First-principles data

compound  system  functional  remark  energy relative to F on the surface [eV]
interstitial fluorine just below the silicon-terminated (111) surface of NiSi₂  the most weakly bound atom of an adsorbed layer of 5.9 F atoms/nm² (3 per cell), with the others left on the surface, most stable site up to 2.58 Å deep  BEEF-vdW on rescaled rev-vdW-DF2 geometries  the same calculation in rev-vdW-DF2 missed its lab check on pure metals  3.23